Calculated properties

compound; symmetry; case; method; remark; surface energy γ [J/m^2]
TaRh2; Cmcm; (001) surface, 9.7 Å slab; DFT (LDA); doubtful: it includes the strain energy of another functional's geometry; 3.10
alpha-NbPt3; -; (100) surface, 6.8 Å slab; PET-MAD-S 1.6 (machine-learned potential); -; 1.98